formula; space group; system; method; result; experimental value
V10Ge7; No. 162; -; GGA-PBEsol; incompressibility 185 GPa; -
Au4Cu(0 0 1) slab; No. 139; 9.7 Å thin film; r2SCAN+D4; DOS within ~0.2 eV of EF 0.261 states/eV per atom; -
orthorhombic calcium fluoride; -; -; HSE06 hybrid DFT; calculated energy gap 9.8 eV; CaF2 (Fm-3m): band gap = 12.1 eV (bulk)
SmAu2Si2; No. 139; substitutional Ca on the Sm site, 1-in-5 replacement; MACE-MPA-0 (machine-learned potential); substitution energy 0.7 eV; -